Computed values

When Si-site Ag in zinc-blende SiGe (F-43m, no. 216) (an ordered alloy, charge -2, spin 1/2, about C1 symmetry, nucleus: Si with 4 Ge at 2.39 to 2.41 Å, 2.39 Å from the atom with the most spin) is calculated with DD-PBE0 on HSE06 geometries, the net spin on the atom (in its Voronoi cell) is 0.037 electrons.

When a pair made of Hf-site La and Hf-site W in baddeleyite-type hafnia (charge 0, spin 1/2, about C1 symmetry, nucleus: W with 7 O at 1.92 to 2.23 Å, part of the defect and with the most spin) is calculated with PBEsol on HSE06 geometries, the net spin on the atom (in its Voronoi cell) is 0.664 electrons.

When Si-site Co in 3C-silicon carbide (F-43m, no. 216) (3C polytype, charge 0, spin 1/2, about Cs symmetry, nucleus: Si with 4 C at 1.88 to 1.90 Å, 3.08 Å from the atom with the most spin, mean of 2 alike, the higher in isotropic coupling's size of 2 such) is calculated with DD-PBE0 on HSE06 geometries, the net spin on the atom (in its Voronoi cell) is 0.001 electrons.

When interstitial Pt in wurtzite gallium(III) nitride (P6_3mc, no. 186) (charge +3, spin 1/2, about C1 symmetry, nucleus: Ga with 4 N at 1.89 to 1.99 Å and 1 Ga at 2.73 Å, 3.94 Å from the atom with the most spin) is calculated with PBEsol on HSE06 geometries (remark: this charge is never the stable one), the net spin on the atom (in its Voronoi cell) is 0.015 electrons.

When Co on Y's site in cubic Y2O3 (Ia-3) (charge -2, spin 1, on the Y site with 6 O at a mean 2.28 Å, about C1 symmetry, nucleus: Y with 6 O at 2.23 to 2.34 Å, 3.28 Å from the atom with the most spin) is calculated with PBEsol on HSE06 geometries, the net spin on the atom (in its Voronoi cell) is -0.029 electrons.

When Al-site Mn in alpha-aluminum oxide (R-3c, no. 167) (charge 0, spin 2, about C1 symmetry, nucleus: Mn with 6 O at 1.88 to 2.08 Å, part of the defect and with the most spin) is calculated with HSE06, the net spin on the atom (in its Voronoi cell) is 3.729 electrons, the net s spin on the atom (in its PAW sphere) is 0.016 electrons, the net p spin on the atom (in its PAW sphere) is 0.030 electrons and the net d spin on the atom (in its PAW sphere) is 3.675 electrons.

We ran DD-PBE0 on HSE06 geometries on Si-site Ag in β-silicon nitride (P6_3/m, no. 176) (charge 0, spin 3/2, about Cs symmetry, nucleus: Si with 4 N at 1.72 to 1.73 Å, 1.73 Å from the atom with the most spin, the lower in axial coupling's size of 2 such) and found that its net spin on the atom (in its Voronoi cell) is 0.003 electrons.

We ran r2SCAN on HSE06 geometries on a pair made of O-site F and Zr-site La in monoclinic zirconium dioxide (P2_1/c, no. 14) (charge +1, spin 1/2, on the O site with 3 Zr at a mean 2.09 Å, about C1 symmetry, nucleus: F with 2 Zr at 2.10 to 2.25 Å and 1 La at 2.32 Å, part of the defect, 3.11 Å from the atom with the most spin) (remark: a lower, rearranged state exists) and found that its net spin on the atom (in its Voronoi cell) is 0.000 electrons.

We ran HSE06 on La-site Mn in hexagonal lanthana (P-3m1, no. 164) (charge -1, spin 5/2, about C3v symmetry, nucleus: La with 7 O at 2.37 to 2.82 Å, 3.91 Å from the atom with the most spin, mean of 6 alike) and found that its net spin on the atom (in its Voronoi cell) is 0.004 electrons, its net d spin on the atom (in its PAW sphere) is 0.002 electrons and its net f spin on the atom (in its PAW sphere) is 0.001 electrons.

When F on O's site next to Ti on Hf's site in HfZrO4 (Pc) (polar orthorhombic phase, Hf and Zr in alternate (001) planes, charge -1, spin 1, on the O site with 2 Hf and 1 Zr at a mean 2.11 Å, about C1 symmetry, nucleus: Hf with 7 O at 2.06 to 2.29 Å, 3.5 Å from the atom with the most spin) is calculated with HSE06, the net spin on the atom (in its Voronoi cell) is 0.003 electrons and the net d spin on the atom (in its PAW sphere) is 0.003 electrons.

We ran r2SCAN on HSE06 geometries on Ti-site Co in rutile (titania) (charge +2, spin 3/2, about Cs symmetry, nucleus: Ti with 6 O at 1.82 to 2.17 Å, 2.17 Å from the atom with the most spin) (remark: a lower, rearranged state exists) and found that its net spin on the atom (in its Voronoi cell) is -0.029 electrons.

We ran HSE06 on Ga-site Mn in zinc-blende gallium(III) phosphide (charge 0, spin 2, about C3v symmetry, nucleus: P with 3 Ga at 2.35 to 2.37 Å and 1 Mn at 2.42 Å, 2.42 Å from the atom with the most spin) and found that its net spin on the atom (in its Voronoi cell) is -0.186 electrons, its net s spin on the atom (in its PAW sphere) is -0.007 electrons, its net p spin on the atom (in its PAW sphere) is -0.135 electrons and its net d spin on the atom (in its PAW sphere) is 0.008 electrons.

When a pair made of a substitutional As impurity and a substitutional Se impurity in diamond cubic silicon (Fd-3m, no. 227) (charge 0, spin 1/2, about C3v symmetry, nucleus: Si with 4 Si at 2.36 Å, 4.46 Å from the atom with the most spin, mean of 3 alike) is calculated with DD-PBE0 on HSE06 geometries (remark: probably depends on the cell's size), the net spin on the atom (in its Voronoi cell) is 0.002 electrons.

When a pair made of a substitutional Be impurity and a substitutional Sn impurity in carbon (Fd-3m, no. 227) (charge +1, spin 1/2, about Cs symmetry, nucleus: Sn with 6 C at 1.97 to 2.28 Å and 1 Be at 2.08 Å, part of the defect, 2.0 Å from the atom with the most spin) is calculated with r2SCAN on HSE06 geometries, the net spin on the atom (in its Voronoi cell) is 0.018 electrons.

We ran r2SCAN on HSE06 geometries on a P-on-In antisite in ZB indium(III) phosphide (charge +1, spin 1/2, about C3v symmetry, nucleus: In with 4 P at 2.54 to 2.65 Å, 4.8 Å from the atom with the most spin, mean of 6 alike) (remark: its structure isn't quite that of the measured centre) and found that its net spin on the atom (in its Voronoi cell) is 0.000 electrons.

We ran PBEsol on HSE06 geometries on a pair made of Al-site Y and a N interstitial in wurtzite aluminum nitride (charge +1, spin 1, about C1 symmetry, nucleus: Y with 6 N at 2.14 to 2.64 Å, part of the defect, 2.31 Å from the atom with the most spin) and found that its net spin on the atom (in its Voronoi cell) is 0.058 electrons.

When Hf-site Co in hafnium orthosilicate (I4_1/amd, no. 141) (charge +1, spin 3, about C1 symmetry, nucleus: Co with 5 O at 1.93 to 2.13 Å, part of the defect and with the most spin) is calculated with HSE06 (remark: a lower, rearranged state exists; the ground state is unsure), the net spin on the atom (in its Voronoi cell) is 3.236 electrons, the net p spin on the atom (in its PAW sphere) is 0.008 electrons and the net d spin on the atom (in its PAW sphere) is 3.196 electrons.

We ran HSE06 on Ga-site Ti in β-gallium(III) oxide (charge 0, spin 1/2, on the Ga site with 6 O at a mean 2.00 Å, about Cs symmetry, nucleus: Ti with 6 O at 1.96 to 2.14 Å, part of the defect and with the most spin) and found that its net spin on the atom (in its Voronoi cell) is 0.901 electrons, its net s spin on the atom (in its PAW sphere) is 0.007 electrons, its net p spin on the atom (in its PAW sphere) is 0.007 electrons and its net d spin on the atom (in its PAW sphere) is 0.871 electrons.

We ran HSE06 on a substitutional Mn impurity in germanium-I (at the measured lattice, charge -1, spin 2, about Cs symmetry, nucleus: Ge with 3 Ge at 2.42 to 2.46 Å and 1 Mn at 2.46 Å, 2.46 Å from the atom with the most spin, mean of 2 alike) and found that its net spin on the atom (in its Voronoi cell) is -0.046 electrons, its net s spin on the atom (in its PAW sphere) is -0.009 electrons, its net p spin on the atom (in its PAW sphere) is -0.054 electrons and its net d spin on the atom (in its PAW sphere) is 0.007 electrons.

We ran PBEsol on HSE06 geometries on Si-site Al in zircon-type ZrSiO4 (charge 0, spin 1/2, about Cs symmetry, nucleus: Si with 4 O at 1.62 to 1.63 Å, 3.3 Å from the atom with the most spin) (remark: a lower, rearranged state exists) and found that its net spin on the atom (in its Voronoi cell) is -0.001 electrons.

When Ag on Ga's site in zinc-blende GaAs (F-43m) (charge -1, spin 1/2, about C1 symmetry, nucleus: As with 3 Ga at 2.42 to 2.44 Å and 1 Ag at 2.55 Å, with the most spin) is calculated with DD-PBE0 on HSE06 geometries (remark: sensitive to the k-mesh), the net spin on the atom (in its Voronoi cell) is 0.241 electrons.

When a pair made of Si-site Hf and O-site S in α-quartz silicon dioxide (charge +1, spin 1/2, about C1 symmetry, nucleus: Si with 3 O at 1.60 Å and 1 S at 2.13 Å, 2.13 Å from the atom with the most spin) is calculated with DD-PBE0 on HSE06 geometries, the net spin on the atom (in its Voronoi cell) is 0.008 electrons.